tetragonal SrMg2IrGa (P4/mmm) | r2SCAN | width of hyperbolic range: 0.00 eV | mean interband ε2 from 800 to 2500 nm: 6.1
hexagonal ErPtSn (P-62m) | r2SCAN | mean Bader basin volume (Er): 15.5 Å³ | mean Bader basin volume (Pt): 26.2 Å³ | mean Bader basin volume (Sn): 21.7 Å³
monoclinic C7H5N3OS (P21/c) | r2SCAN+rVV10 | energy of formation: -0.03 eV/atom
tetragonal In2SnTe (I-42d) | GW (G0W0 from HSE06) | calculated band gap: 0.35 eV
orthorhombic CeMnSi2 (Cmcm) | r2SCAN | colour CIELAB (L*): 76 | colour CIELAB (a*): 0.00 | colour CIELAB (b*): 1 | colour CIELAB (C*): 1
monoclinic TiPd2Au6 (C2/m) | r2SCAN | states at the Fermi level: 0.42 per eV per atom
orthorhombic CaYIn4 (Pmmm) | r2SCAN | elastic constant (C44): 28.1 GPa | elastic constant (C55): 38.9 GPa | elastic constant (C66): 42.3 GPa
tetragonal Cs4PoS (P4/mmm) | r2SCAN+rVV10 | energy of formation: -1.16 eV/atom